P-43m Cu3TaSe4(110)/Fd-3m La2Zr2O7(110) junction; r2SCAN+rVV10 with HSE06 band edges; VBM of Cu3TaSe4 relative to La2Zr2O7 2.11 eV; CBM of Cu3TaSe4 relative to La2Zr2O7 -1.05 eV
LaB6/ZnO(10-10); r2SCAN with HSE06 band edges (remark: this method failed its lab check); Ec − EF at the interface -0.11 eV; EF − Ev at the interface 2.61 eV
AlGaN (Al content 50%)/GaN, strained to GaN (0001); HSE06+SOC (remark: this method failed a lab check: barrier for holes); VBM of Al0.5Ga0.5N relative to GaN -0.331 eV
Fm-3m MgO(100) on F-43m CdS(100); r2SCAN+rVV10; work of separation per unit area 0.65 J m⁻²; shortest distance across the interface 2.33 angstrom; interfacial dipole -0.67 eV